First-principles data

Calculations on free holes in LiMo2O5(AsO4) (space group Pmmn, #59) with HSE06 + spin-orbit coupling yield a Seebeck coefficient at 900 K (doping 1e+18 per cm³) of 834 μV/K, a Seebeck coefficient at 900 K (doping 1e+19 per cm³) of 636 μV/K, a Seebeck coefficient at 900 K (doping 1e+20 per cm³) of 438 μV/K and a Seebeck coefficient at 900 K (doping 1e+21 per cm³) of 240 μV/K.

Calculations on electrons in Bi3AlO6 (space group Cmc21) with HSE06 + spin-orbit coupling yield a Seebeck coefficient at 900 K (doping 1e+18 per cm³) of -720 μV/K, a Seebeck coefficient at 900 K (doping 1e+19 per cm³) of -522 μV/K, a Seebeck coefficient at 900 K (doping 1e+20 per cm³) of -324 μV/K and a Seebeck coefficient at 900 K (doping 1e+21 per cm³) of -133 μV/K.

With r2SCAN + spin-orbit coupling, we obtain for free holes in tricalcium tungstate (Ca3WO6) (space group R-3, #148) (remark: The holes are so heavy that they may hop rather than move in bands, which the calculation assumes) a Seebeck coefficient at 900 K (doping 1e+18 per cm³) of 860 μV/K, a Seebeck coefficient at 900 K (doping 1e+19 per cm³) of 662 μV/K, a Seebeck coefficient at 900 K (doping 1e+20 per cm³) of 464 μV/K and a Seebeck coefficient at 900 K (doping 1e+21 per cm³) of 265 μV/K.

Calculations on free holes in strontium hypophosphite (Sr(H2PO2)2) (space group C2/c, #15) with r2SCAN + spin-orbit coupling yield a Seebeck coefficient at 900 K (doping 1e+18 per cm³) of 823 μV/K, a Seebeck coefficient at 900 K (doping 1e+19 per cm³) of 625 μV/K, a Seebeck coefficient at 900 K (doping 1e+20 per cm³) of 427 μV/K and a Seebeck coefficient at 900 K (doping 1e+21 per cm³) of 229 μV/K.

Calculations on free holes in SrGaGeH (space group P3m1, #156) with r2SCAN + spin-orbit coupling (remark: The undoped crystal's own electrons and holes change the coefficient by 10 μV/K or more up to 10¹⁸ per cm³ at 900 K, and the second set's often at heavier doping and lower temperature too. Those values hang on the gap, and on giving electrons and holes the same relaxation time. r2SCAN usually makes a gap too narrow. HSE06 gives these bands a gap of 0.97 eV) yield a Seebeck coefficient at 900 K (doping 1e+18 per cm³) of 239 μV/K, a Seebeck coefficient at 900 K (doping 1e+19 per cm³) of 398 μV/K, a Seebeck coefficient at 900 K (doping 1e+20 per cm³) of 225 μV/K and a Seebeck coefficient at 900 K (doping 1e+21 per cm³) of 97 μV/K.

Calculations on negative charge carriers (e⁻) in Ca2BiIrO8 (space group Cmmm, #65) with HSE06 + spin-orbit coupling (remark: The electrons are so heavy that they may hop rather than move in bands, which the calculation assumes) yield a Seebeck coefficient at 900 K (doping 1e+18 per cm³) of 123 μV/K, a Seebeck coefficient at 900 K (doping 1e+19 per cm³) of -577 μV/K, a Seebeck coefficient at 900 K (doping 1e+20 per cm³) of -409 μV/K and a Seebeck coefficient at 900 K (doping 1e+21 per cm³) of -205 μV/K.

Calculations on negative charge carriers (e⁻) in ZnBeS2 (space group Pmn21, #31) with r2SCAN + spin-orbit coupling yield a Seebeck coefficient at 900 K (doping 1e+18 per cm³) of -589 μV/K, a Seebeck coefficient at 900 K (doping 1e+19 per cm³) of -394 μV/K, a Seebeck coefficient at 900 K (doping 1e+20 per cm³) of -216 μV/K and a Seebeck coefficient at 900 K (doping 1e+21 per cm³) of -85 μV/K.

With r2SCAN + spin-orbit coupling, we obtain for holes in Sr2SiS4 (space group P21/m) a Seebeck coefficient at 900 K (doping 1e+18 per cm³) of 743 μV/K, a Seebeck coefficient at 900 K (doping 1e+19 per cm³) of 545 μV/K, a Seebeck coefficient at 900 K (doping 1e+20 per cm³) of 348 μV/K and a Seebeck coefficient at 900 K (doping 1e+21 per cm³) of 164 μV/K.